Formula, Space group, System, Theory, Remark, Result, experiment
hexagonal iron selenide, -, -, PBE, -, bulk modulus B 78 GPa, FeSe (P4/nmm): bulk modulus 31 GPa (high-resolution neutron powder diffraction)
θ-Al2O3, C2/m, +2% uniaxial strain along [001], PBEsol, -, largest O–ligand distance in the first coordination shell 2.005 angstrom; average lateral strain -0.690 %, -
Pb2ZrTiO6, Pmm2, -, PBEsol, without LO-TO splitting, highest phonon wavenumber at q = 0 (without LO–TO splitting) 714 cm^-1, -
NbWTe4, -, sheet, PBEsol, -, length of lattice vector a 3.544 angstrom; unit cell dimension b 6.144 angstrom; ⟨dNN⟩ 2.735 angstrom; thickness between the outermost atoms 3.840 angstrom, -
monoclinic ordered Si0.5Ge2.5Sb4, Pm, -, PBE, -, density of states within about 0.4 eV of the Fermi energy 0.306 states/eV per atom, -
rhombohedral AgBiF4, R-3m, using the NaBiF4 cell parameters, r2SCAN+D3(BJ), -, theoretical band gap 2.8 eV, -
orthorhombic Cu2HgSiTe4, Aem2, -, r2SCAN+D3(BJ), -, direction-averaged hole mass mh (harmonic mean) 0.147 mₑ, -
hexagonal GdNi5, P6/mmm, -, PBEsol, -, density of states within about 0.2 eV of the Fermi energy 1.110 states/eV per atom; spin polarization near the Fermi level -12.40 %; maximum atom-resolved spin moment 6.869 Bohr magnetons, -
trigonal PdRu3Si2, P-3m1, 3 GPa, PBEsol, -, density of states within about 0.2 eV of the Fermi energy 0.652 states/eV per atom, -
K2AgBi, Cmcm, -, PBEsol, -, direction-averaged hole mass mh (harmonic mean) 1.278 mₑ, -
rhombohedral MoSTe, R3m, "+3% (0001) biaxial strain, out-of-plane dimension fixed", PBE0, -, theoretical band gap 1.3 eV, -
monoclinic HfGe3Si2N8, Pm, -, MACE-MPA-0 (machine-learned potential), -, min. optical phonon freq. at Γ (imag. as negative) 70.45 cm^-1, -
PbSb2O6-type calcium metaantimonate, P-31m, uniaxial [1-100] strain of +0.75%, PBEsol, without LO-TO splitting, highest phonon wavenumber at q = 0 (without LO–TO splitting) 647 cm^-1, -
orthorhombic GdCoNi4, Cmmm, uniaxial [100] strain of +1%, WC, -, magnetic moment per atom 1.6 μB per atom, -
orthorhombic NbTi3O8, Pmm2, -, MACE-MPA-0 (machine-learned potential), without LO-TO splitting, highest phonon wavenumber at q = 0 (without LO–TO splitting) 799 cm^-1, -
Sb2Se2Te, -, "sheet, -1.5% equibiaxial in-plane strain", PBE, doubtful, electron affinity 4.6 eV, -